{"formula": "low-density amorphous InGaZnO4 (4.75 g/cm³)", "case": "In atom (bonded to 5 O at 2.09 to 2.29 Å), undefected host, quenched structure no. 8", "xc": "HSE06 on r2SCAN geometries", "remark": "such values missed their lab check, which had only other elements; a learned potential made the glass", "¹¹⁵In quadrupolar coupling constant C_Q [MHz]": 291}
{"formula": "amorphous indium gallium zinc oxide with an atomic ratio of In:Ga:Zn = 10:1:1", "case": "In atom (with a share of the trapped electrons; neighbours O at 2.15, 2.21, 2.24, 2.27 and 2.42 Å; nearest metal In at 3.20 Å; 1.81 Å from the defect) at an O vacancy (charge 0; the missing O was bonded to 3 In; nearest metals In at 1.8 Å, In at 1.8 Å, In at 3.0 Å, In at 3.2 Å and In at 3.5 Å)", "xc": "r2SCAN meta-GGA", "remark": "such values missed their lab check, which had only other elements; a learned potential made the glass", "¹¹⁵In quadrupolar coupling constant C_Q [MHz]": -153, "quadrupole asymmetry parameter η": 0.12}
{"formula": "am-In2O3", "case": "In atom (bonded to 5 O; 2.61 Å from the defect) at interstitial H (charge +1; as a hydroxyl; nearest metals In at 2.6 Å, In at 2.6 Å, In at 2.8 Å, In at 2.8 Å and In at 3.5 Å)", "xc": "r2SCAN meta-GGA", "remark": "such values missed their lab check, which had only other elements; a learned potential made the glass; the sign means little, as η is near 1", "¹¹⁵In quadrupolar coupling constant C_Q [MHz]": -262, "quadrupole asymmetry parameter η": 0.97}
{"formula": "amorphous indium gallium zinc oxide with an atomic ratio of In:Ga:Zn = 3:1:2", "case": "In atom (bonded to 6 O at 2.14 to 2.29 Å), undefected host, quenched structure no. 4", "xc": "r2SCAN meta-GGA", "remark": "such values missed their lab check, which had only other elements; a learned potential made the glass", "¹¹⁵In quadrupolar coupling constant C_Q [MHz]": 165, "quadrupole asymmetry parameter η": 0.73}